DFT results

hexagonal diamond Sn [P63/mmc], (0001) surface, 7.6 Å film, hydrogen-capped | LDA | surface energy γ relative to the bulk crystal and gas-phase H2 0.350 J m-2
SiGe [Pmma], (100) surface, 9.9 Å film, hydrogen-capped | PET-OMAD-S (machine-learned potential) | surface energy γ relative to the bulk crystal and gas-phase H2 0.221 J m-2